PET-MAD-S 1.6 (machine-learned potential) gives LaPdZnGe2 (space group #119) a volume per atom of 19.2 Å^3/atom.
r2SCAN meta-GGA gives AgCu2I4 (space group #111) (-2.4% biaxial strain in the (001) plane) (remark: doubtful: the average over energy may be far from the value at the Fermi level itself, and can even change the other way) a density of states within about 0.2 eV of the Fermi energy of 0.748 states/eV per atom.